{"formula": "orthorhombic Al5GeRu6", "sg": "No. 65", "xc": "PET-MAD-S 1.6 (machine-learned potential)", "B0 [GPa]": 203}
{"formula": "orthorhombic NiRh5", "sg": "No. 65", "xc": "r²SCAN", "B0 [GPa]": 270}
{"formula": "orthorhombic BiO4Sb", "sg": "No. 65", "xc": "CHGNet 0.3.0 (machine-learned potential)", "B0 [GPa]": 131}
{"formula": "tetragonal Ca2O4V", "sg": "No. 139", "xc": "GGA-PBEsol", "B0 [GPa]": 162}
{"formula": "Fe5Co2Pt", "sg": "I-4m2", "xc": "MACE-MPA-0 (machine-learned potential)", "B0 [GPa]": 198}
{"formula": "ZnPd2In", "sg": "Fm-3m", "xc": "GGA-PBEsol", "B0 [GPa]": 152}
{"formula": "rhombohedral C4Hf5O", "sg": "No. 166", "case": "keeping the Ti5C4O lattice", "xc": "MACE-MPA-0 (machine-learned potential)", "B0 [GPa]": 538}
{"formula": "hexagonal AgAu5", "sg": "No. 189", "xc": "GGA-PBEsol", "B0 [GPa]": 163}